A Sn substitutional on Ga (SnGa) in ordered Ga0.125Al0.875N (Cm) (alloy with ordered site occupancies) was studied in r²SCAN (remark: this charge state isn't settled), where its Q_Bader(Sn), q = +1 equals 2.06 e and its Q_Bader(Sn), q = -1 equals 1.06 e.
Within r²SCAN, Sn on Hf's site in HfSiO4 (I41/amd) is found to have a Q_Bader(Sn), q = 0 of 2.70 e and a Q_Bader(Sn), q = -2 of 1.60 e.
A Sn substitutional on W (SnW) in WO3 (P21/c) was studied in r²SCAN (remark: this charge state isn't settled), where its Q_Bader(Sn), q = +2 equals 2.64 e, its Q_Bader(Sn), q = +1 equals 2.68 e and its Q_Bader(Sn), q = -2 equals 2.71 e.
Within r²SCAN, a Sn substitutional on Ta (SnTa) in ferroelectric LiTaO3 is found to have a Q_Bader(Sn), q = +3 of 2.58 e and a Q_Bader(Sn), q = -1 of 2.63 e.
Within r²SCAN+rVV10, a Sn substitutional on Mo (SnMo) in 2H-MoSe2 is found to have a Q_Bader(Sn), q = +1 of 1.29 e, a Q_Bader(Sn), q = 0 of 1.31 e, a Q_Bader(Sn), q = -1 of 1.32 e and a Q_Bader(Sn), q = -2 of 1.34 e.
Within r²SCAN, a Sn substitutional on Pb (SnPb) in orthorhombic PbZrO3 (site 4g, CN = 4 (O), d_avg = 2.50 Å) is found to have a Q_Bader(Sn), q = +2 of 2.39 e, a Q_Bader(Sn), q = 0 of 1.39 e and a Q_Bader(Sn), q = -2 of 1.22 e.
A Sn substitutional on Ge (SnGe) in zinc-blende Ge0.5Si0.5 (F-43m) was studied in r²SCAN, where its Q_Bader(Sn), q = 0 equals 0.17 e.
A top Sn atom (originally bonded to 5 O and 1 F) carrying 3 CH3 (the surface has 3 F fewer) on fluorinated rutile SnO2(110) (9.3 F/nm²) (surface unit cell of 1.29 nm²) was studied in r²SCAN+rVV10 (remark: a state may be metastable; sensitive to the slab's thickness), where its Bader atomic charge of Sn equals 1.74 e, its total ligand charge from Bader analysis equals -0.92 e, its distance the Sn atom is displaced outwards equals 3.26 Å, its d_min(Sn–surface) equals 2.10 Å and its CN of Sn to the surface (remaining bonds, excluding ligands) equals 1.
Within r²SCAN, a Sn substitutional on C (SnC) in B4C (Cm) (lattice site of multiplicity 2 and Wyckoff letter a, bonded to 6 B, bond lengths averaging 1.74 Å) (remark: this charge state isn't settled) is found to have a Q_Bader(Sn), q = +1 of 0.82 e.
Within r²SCAN+rVV10, a top Sn atom (originally bonded to 6 F) carrying 1 I (the surface has 1 F fewer) on (001) SnF4 surface (surface unit cell of 1.65 nm²) is found to have a Bader atomic charge of Sn of 2.47 e, a distance the Sn atom is displaced outwards of 0.13 Å, a d_min(Sn–surface) of 2.06 Å and a CN of Sn to the surface (remaining bonds, excluding ligands) of 4.
free-standing ML h-BN containing the Sn_B–H adatom complex was studied in HSE06 (remark: such sites, shapes and spins missed their lab check), where its Bader charge of the Sn atom in charge state -1 equals 0.57 e, its d(H–N) to the nearest neighbour at q = -1 equals 1.01 Å and its Bader charge of the H atom in charge state -1 equals 0.45 e.
Within r²SCAN, a Sn substitutional on Bi (SnBi) in Aurivillius-phase SrBi2Ta2O9 (Cmc21) is found to have a Q_Bader(Sn), q = +1 of 2.50 e and a Q_Bader(Sn), q = -1 of 1.45 e.